Calculated properties

DFT-LDA gives BiRb2KF6 (space group R3) (remark: doubtful: the cell and its end members may not have kept one structure) a ΔH_mix relative to Rb3BiF6 (R3) and K3BiF6 (R3) of 3.062 meV/atom.